When a Ta atom (bonded to 5 N at 2.06 to 2.32 Å and 1 F at 2.21 Å; bonded to the added F; in the electrode's outer plane) at F on O's site (2.1 Å into the amorphous Al2O3 from the electrode's outer plane) in a stack of a-Al2O3 between two TaN(001) contacts (4.8 extra O/nm²) is calculated with r2SCAN ΔSCF (remark: atoms' shifts narrowly missed their lab check; one small model of the interface; the stack has a lower, rebuilt form), the XPS binding-energy shift of Ta 4f from the same atom's defect-free value is -0.22 eV.

When the N_O-Ta_Hf complex in ZrHfO4 (Pc) (polar orthorhombic phase, Hf and Zr in alternate (001) planes, charge 0, on the O site with 2 Hf at 2.13 to 2.25 Å and 2 Zr at 2.13 to 2.26 Å, atom: Ta with 1 N at 1.97 Å and 6 O at 1.98 to 2.22 Å, part of the defect) is calculated with PBEsol ΔSCF on r2SCAN geometries (remark: such values missed their lab check, which had only other elements; the frozen core may make Ta's shifts 10 to 20% too large), the Ta 4f binding energy minus that of tantalum substituting for hafnium in charge state +1 is -0.75 eV.

We ran PBEsol ΔSCF on r2SCAN geometries on a Ta atom (bonded to 5 N at 2.21 to 2.26 Å and 1 Ta at 2.87 Å; 3.0 Å from the defect's centre; 2.1 Å into the electrode from the electrode's outer plane) at O on N's site (0.9 Å outside the electrode's outer plane) in a stack of a-HfO2 between two TaN(001) contacts (4.8 extra O/nm²) (remark: atoms' shifts narrowly missed their lab check; one small model of the interface; the stack has a lower, rebuilt form) and found that its XPS binding-energy shift of Ta 4f from the same atom's defect-free value is -0.26 eV, its Ta 4f ΔBE, initial-state part (with defect minus without, same atom) is -0.27 eV and its final-state term of ΔE_B(Ta 4f) relative to the same atom in the defect-free model is 0.01 eV.